ScAuAl in Pnma; r2SCAN; unscreened intraband plasma energy: 3.69 eV; lowest unscreened intraband plasma energy over electric-field directions: 3.04 eV; lowest plasmon energy: 13.53 eV; absorptance averaged over the solar spectrum in the opaque limit: 45 %; daylight transmission at 10 nm thickness: 29 %; bandwidth of hyperbolic dispersion: 0.00 eV
Sr₂RhAu in Amm2, No. 38; r2SCAN; unscreened intraband plasma energy: 1.70 eV; lowest unscreened intraband plasma energy over electric-field directions: 1.39 eV; lowest plasmon energy: 5.78 eV; absorptance averaged over the solar spectrum in the opaque limit: 49 %; daylight transmission at 10 nm thickness: 33 %; bandwidth of hyperbolic dispersion: 0.00 eV
YTi₂Nb in P4/mmm, No. 123; r2SCAN; unscreened intraband plasma energy: 3.15 eV; lowest unscreened intraband plasma energy over electric-field directions: 3.05 eV; lowest plasmon energy: 15.85 eV; absorptance averaged over the solar spectrum in the opaque limit: 42 %; daylight transmission at 10 nm thickness: 23 %; bandwidth of hyperbolic dispersion: 0.00 eV
NiCu₇ in Fm3̄m, No. 225; r2SCAN; unscreened intraband plasma energy: 6.30 eV; lowest plasmon energy: 10.63 eV; LSPR quality factor −ε′/ε″ (λ = 633 nm): 0.97; absorptance averaged over the solar spectrum in the opaque limit: 25 %; daylight transmission at 10 nm thickness: 30 %; mean imaginary part of the interband dielectric function from 800 to 2500 nm: 52